Ca2MnHfO6(1 0 -1) surface (space group No. 14), terminated by O over O and O | r²SCAN+U | outer atoms move out from slab middle (O) -0.25 Å
Ca6Ga2O(1 0 -1) surface (space group No. 14), terminated by Ca over Ca and Ca | DFT (r2SCAN) | outer atoms move out from slab middle (Ca) -0.03 Å